crystal; system; theory; remark; result
amorphous SiO2 film surface with an areal OH density of 4.1/nm²; "reaction [C2H3O2]* + HfCpCl3 → Cl* + [C2H3O2]Hf(C5H5)Cl2 (HfCpCl3 = trichloro(cyclopentadienyl)hafnium) at a full inhibitor layer of acetic acid (bound by AcOH + OH* → C2H3O2* + H2O; 3.4 per nm²), less one molecule per cell,, surface cell area 1.45 nm²"; r2SCAN+rVV10; "an unconfirmed saddle; one patch of a glass that a learned potential made; the slab has a lower form"; "reacting Hf-O distance at the transition state 2.62 Å; reacting Cl-Si distance at the transition state 2.60 Å; reacting Hf-Cl distance at the transition state 2.53 Å; reacting O-Si distance at the transition state 1.78 Å"
amorphous HfO2 film surface with an areal OH density of 6.7/nm²; "reaction HfCl4 → HfCl3* + Cl* at a full inhibitor layer of benzenethiol (bound by PhSH + OH* → C6H5S* + H2O; 4.2 per nm²), surface cell area 1.19 nm²"; r2SCAN+rVV10; one patch of a glass that a learned potential made; "reacting Hf-O distance at the transition state 2.14 Å; reacting Cl-Hf distance at the transition state (shorter of two) 2.68 Å; reacting Cl-Hf distance at the transition state (longer of two) 3.09 Å"
pristine Ru(0001); "reaction [C4H7O]* + Hf(MeCp)2Me(OMe) → Me* + [C4H7O]Hf(MeCp)2(OMe)* (Hf(MeCp)2Me(OMe) = methoxo(methyl)bis(methylcyclopentadienyl)hafnium) at a full inhibitor layer of butanal (bound by butanal → C4H7O* + ½ H2; 3.8 per nm²), less one molecule per cell,, surface cell area 1.57 nm²"; r2SCAN+rVV10; an unconfirmed saddle; "reacting Hf-O distance at the transition state 3.06 Å; reacting Hf-C distance at the transition state 2.57 Å; reacting C-Ru distance at the transition state 3.24 Å; reacting O-Ru distance at the transition state 2.10 Å"
amorphous Si3N4 with 4.3×10¹⁴ cm⁻² NH2 and 4.3×10¹⁴ cm⁻² NH; "reaction [C2F3O2]* + Hf(NMe2)4 → NMe2* + [C2F3O2]Hf(NMe2)3 (Hf(NMe2)4 = tetrakis(dimethylamido)hafnium) at a full inhibitor layer of CF3COOH (bound by CF3COOH + NH2* → C2O2F3* + NH3; 3.4 per nm²), surface cell area 1.16 nm²"; r2SCAN+rVV10; "an unconfirmed saddle; one patch of a glass that a learned potential made; the slab has a lower form"; "reacting Hf-O distance at the transition state 3.54 Å; reacting N-Si distance at the transition state 2.62 Å; reacting Hf-N distance at the transition state 2.25 Å; reacting O-Si distance at the transition state 1.79 Å"
pristine W(110); "reaction [C2H3O2]* + HfCpCl3 → Cl* + [C2H3O2]Hf(C5H5)Cl2* (HfCpCl3 = trichloro(cyclopentadienyl)hafnium) at a full inhibitor layer of acetic acid (bound by AcOH → C2H3O2* + ½ H2; 7.4 per nm²), less one molecule per cell,, surface cell area 1.48 nm²"; r2SCAN+rVV10; an unconfirmed saddle; "reacting Hf-O distance at the transition state 1.99 Å; reacting Hf-Cl distance at the transition state 3.15 Å; reacting Cl-W distance at the transition state 3.78 Å"
amorphous Al2O3 film surface with an areal OH density of 7.2/nm²; "reaction [C5H7O2]* + HfCl4 → Cl* + [C5H7O2]HfCl3* at a full inhibitor layer of acetylacetone (enol) (bound by Hacac + OH* → C5H7O2* + H2O; 3.6 per nm²), surface cell area 1.11 nm²"; r2SCAN+rVV10; "an unconfirmed saddle; one patch of a glass that a learned potential made; the slab has a lower form"; "reacting Hf-O distance at the transition state 2.31 Å; reacting Cl-Al distance at the transition state 2.57 Å; reacting Hf-Cl distance at the transition state 2.50 Å; reacting O-Al distance at the transition state 2.40 Å"
bare Cu(111); "reaction [CH3O3S]* + HfCl4 → Cl* + [CH3O3S]HfCl3* at a full inhibitor layer of methanesulfonic acid (bound by MeSO3H → CH3SO3* + ½ H2; 5.4 per nm²), 1.48 nm² cell"; r2SCAN+rVV10; the reference layer relaxed to a lower form; "reacting Hf-O distance at the transition state 3.44 Å; reacting Hf-Cl distance at the transition state 2.37 Å; reacting Cl-Cu distance at the transition state 3.35 Å"